Computed values

With r2SCAN+SOC, we obtain for Sc(Ta) in Ta2VRh (space group P42/mmc) (1 in 16) (remark: doubtful: it includes the strain energy of another functional's geometry) a substitution energy of 0.4 eV.
With BEEF-vdW, we obtain for neutral v(Zn) (site 1 of 3) in LaZn4 (space group Cmcm) (30-atom cell, Zn-rich) (remark: doubtful: it includes the strain energy of another functional's geometry) an E_f of 1.0 eV.
Calculations on the (110) facet of RbAuC2 (space group P4/mmm) (15.8 Å film) with DFT-PBEsol yield an ionization potential of 4.7 eV.
Calculations on TaNb3Ir8 (space group P1) with PET-OMat-S (machine-learned potential) yield an E_f of -0.5 eV/atom.
With DFT-HSE06, we obtain for the (110) facet of NbPdZn2 (space group P4/mmm) (4.1 Å film) (remark: doubtful) a density of states N(E) averaged over approximately EF ± 0.2 eV of 0.430 states/eV per atom.
Calculations on Pb(Ta) in TaMo2CrN2 (space group P4mm) (1 in 4) with PBEsol+DMFT yield a largest local d moment surviving at long times in the paramagnet of 2.312 Bohr magnetons and a max. d-shell μ_inst of 2.814 Bohr magnetons.
Calculations on the (010) facet of InGa4As4Sb (space group Cm) (6.2 Å film) with DFT-HSE06 yield a computed smallest direct gap of 1.190 eV.
With DFT-r2SCAN, we obtain for the (110) facet of TaNb4CN4 (space group I4mm) (6.6 Å film) a vacuum work function of 2.9 eV.
Calculations on Zr(Cd) in orthorhombic Cd2SnO4 (1 in 8) with DFT-HSE06 (remark: doubtful: it includes the strain energy of another functional's geometry) yield a substitution energy of -3.6 eV.
Calculations on MnPt6Ni5 (space group P2/m) with DFT-HSE06 yield a magnetic moment per atom of 1.0 μ_B/atom.
Calculations on the (010) facet of LiCaGaN2 (space group P21/c) (6.9 Å film) with DFT-HSE06 yield a computed smallest direct gap of 2.672 eV.
Calculations on the (10-11) surface of Pt2PdIn4 (space group R-3m) (3.6 Å film) with DFT-PBEsol (remark: doubtful: the k-mesh, or the interpolation on it, may be too coarse) yield a density of states N(E) averaged over approximately EF ± 0.2 eV of 0.448 states/eV per atom.
Calculations on the (110) surface of Ti2Fe (space group I4/mmm) (6.3 Å film) with DFT-r2SCAN yield a density of states N(E) averaged over approximately EF ± 0.2 eV of 0.853 states/eV per atom.
Calculations on Ni(As) in BiAsSe3 (space group R3m) (1 in 7) with AK13 (remark: doubtful: the moment doesn't fit the electron count, so bands are partly filled on this k-mesh) yield a net μ_spin per cell of 2.67 Bohr magnetons and a maximum spin magnetic moment on a single atom of 1.344 Bohr magnetons.
With DFT-HSE06, we obtain for the (11-20) facet of Pb4CdSTe4 (space group R-3m) (4.4 Å film) an ionization potential of 5.3 eV.
With DFT-PBEsol, we obtain for Fe2CoB2 (space group P4/mbm) a density of states N(E) averaged over approximately EF ± 0.2 eV of 0.918 states/eV per atom, a spin polarisation near the Fermi level of -27.61 %, a Hill-averaged shear modulus GH of 128.1 GPa, a Hill Young's modulus EH of 331.7 GPa, a single-crystal elastic constant C11 of 399.3 GPa and a single-crystal elastic constant C12 of 195.3 GPa.
With DFT-r2SCAN, we obtain for N(O) in La4O (space group R-3m) (1 in 7) a substitution energy of 3.2 eV.
Calculations on Na(Sr) in Sr2AlNbO6 (space group Fm-3m) (12.5% Na) with DFT-r2SCAN yield a lattice constant a of 7.774 angstrom, an average bond length at the dopant site (12 nearest neighbors) of 2.772 angstrom and a ΔV_atom/V_atom of -0.520 %.
Calculations on P(O) in Li5AuO4 (space group C2/m) (1 in 16) with DFT-HSE06 yield a lattice constant a of 4.782 angstrom, a b-axis length of 9.596 angstrom, a c of 4.763 angstrom, an average bond length at the dopant site (6 nearest neighbors) of 2.359 angstrom and a ΔV_atom/V_atom of 5.894 %.
Calculations on SrCaS4 (space group P4/nbm) with SevenNet-l3i5 (machine-learned potential) yield a Hill-averaged shear modulus GH of 24.45 GPa, a Hill Young's modulus EH of 62.16 GPa, a single-crystal elastic constant C11 of 75.14 GPa, a single-crystal elastic constant C12 of 48.83 GPa, a single-crystal elastic constant C13 of 19.94 GPa and a single-crystal elastic constant C33 of 82.01 GPa.
Calculations on the (010) surface of Bi3InTe6 (space group Cmc21) (7.6 Å film) with DFT-HSE06 yield a computed electronic band gap of 1.4 eV.
With DFT-PBEsol, we obtain for a neutral Rb vacancy in Rb2CuTaS4 (space group Fddd) (32-atom cell) a net μ_spin per cell of 0.921 Bohr magnetons and a maximum spin magnetic moment on a single atom of 0.092 Bohr magnetons.
Calculations on the (100) facet of VAlO3 (space group P21/m) (14.7 Å film) with vdW-DF2 (remark: not the ground state) yield a magnetic moment per atom of 0.4 μ_B/atom.
With DFT-PBEsol, we obtain for neutral v(W) in B2 WMo (space group Pm-3m) (32-atom cell, Mo-rich) an E_f of 3.2 eV.